DFT results

We ran PBE on CrAl5 in No. 182 (biaxially strained by -0.75% in the (0001) plane) and found that its DOS near EF (about ±0.4 eV) is 0.310 states/eV per atom, its energy difference ΔE with respect to the unstrained lattice is 1.376 meV atom⁻¹ and its average in-plane stress (σxx + σyy)/2 (tensile > 0) is -1.950 GPa.
When SnSi2 in I-4m2 is calculated with PBE, the Debye characteristic temperature from elastic data is 379.4 K.
We ran GLLB-SC on sodium hexafluorophosphate in No. 225 (remark: doubtful) and found that its harmonic average of the effective mass of holes over crystal directions is 8.252 mₑ.
We ran LDA on Na3NbS4 in No. 215 and found that its calculated min. direct gap is 2.964 eV.
We ran PBEsol on NaAuC2N2 in No. 148 (biaxially strained by -0.5% in the (0001) plane) and found that its calculated min. direct gap is 1.164 eV.
We ran LDA on MgZnO2 in No. 8 (-1.5% uniaxial deformation along [100]) and found that its harmonic average of the effective mass of holes over crystal directions is 0.812 mₑ, its energy difference ΔE with respect to the unstrained lattice is 0.989 meV atom⁻¹ and its longitudinal stress in uniaxial tension (+) or compression (−) is -1.734 GPa.
When Pt2Ni2GeSi3 in No. 6 (biaxially strained by -1.6% in the (001) plane) is calculated with PET-OMat-S (machine-learned potential), the volume per atom is 13.9 Å^3/atom.
When Ga3Al4PAs6 in No. 8 is calculated with PBE, the harmonic average of the effective mass of holes over crystal directions is 0.174 mₑ.
We ran LDA on a free-standing 2D crystal of Cd2SSe (remark: doubtful) and found that its EA is 5.03 eV.
We ran PET-OMAD-S (machine-learned potential) on InGaN2 in No. 156 (+1.5% (0001) biaxial strain, out-of-plane dimension fixed) (remark: without LO-TO splitting) and found that its highest Γ-point phonon frequency is 614 1/cm.
When TiSiO4 in P2 is calculated with rigid-ion Morse (force field), the volume per atom is 15.5 Å^3/atom.
When Sn2GeSiO8 in Cmm2 is calculated with MACE-MPA-0 (machine-learned potential) (remark: without LO-TO splitting), the highest Γ-point phonon frequency is 800 1/cm.
We ran PBE on a free-standing 2D crystal of Sn3GeSSe7 (under an in-plane biaxial strain of +1%) (remark: doubtful) and found that its electron band mass is 0.36 mₑ.
When CaTiO3 (orthorhombic perovskite, Pnma) is measured, the smallest direct gap is 3.5 eV (Gamma-Gamma, approximate). When calcium titanate in No. 148 is calculated with HSE06, the calculated min. direct gap is 5.427 eV.
When In2NP in P-4m2 is calculated with PBE, the volume per atom is 20.8 Å^3/atom.
When Li2Mg4CoAu in No. 166 (-1.2% uniaxial deformation along [0001]) is calculated with PBEsol, the average strain perpendicular to the loading direction is 0.213 %.
When InAlCdO4 in R3m (on the lattice of InAlZnO4) is calculated with PBEsol, the electron band mass is 0.26 mₑ.
When Hf6ZrN7 in No. 12 (biaxially strained by +0.8% in the (001) plane) is calculated with PBE, the DOS near EF (about ±0.4 eV) is 0.323 states/eV per atom, the energy difference ΔE with respect to the unstrained lattice is 2.307 meV atom⁻¹ and the average in-plane stress (σxx + σyy)/2 (tensile > 0) is 4.016 GPa.
When Co3Te4 in Fd-3m (+2% biaxial strain in the (001) plane) is calculated with PBE, the magnetic moment is 0.00 μB/atom.
When Fe2SSe in P-6m2 (at 4 GPa) is calculated with PBEsol, the DOS near EF (about ±0.2 eV) is 0.948 states/eV per atom and the average band velocity magnitude at EF is 2.675 10⁵ m/s.
When rubidium hexafluorophosphate in No. 148 is calculated with SevenNet-l3i5 (machine-learned potential), the formation enthalpy is -2.83 eV per atom.
We ran r²SCAN on Y2O3 in P6/mmm (started as P321) (remark: doubtful: it includes the strain energy of another functional's geometry) and found that its E − E(P-3m1) is 190.1 meV atom⁻¹.
We ran rVV10 on ScGe2SbS5 in P3m1 and found that its volumetric mass density is 3.925 g/cm³, its mean nearest-neighbour (NN) spacing is 2.657 Å, its a-axis lattice constant is 3.863 Å, its unit-cell edge length c is 15.46 Å and its average distance from the S site to the atoms in its nearest-neighbour shell is 2.709 Å.
As measured, TiO2 (I4/m) has a = 10.161, c = 2.97 Å (hollandite TiO2(H)) and a density of 3.46 g/cm³ (hollandite TiO2(H)). When titanium dioxide in No. 87 is calculated with PBEsol, the a-axis lattice constant is 8.669 Å, the unit-cell edge length c is 3.767 Å, the volumetric mass density is 3.747 g/cm³ and the mean nearest-neighbour (NN) spacing is 1.846 Å.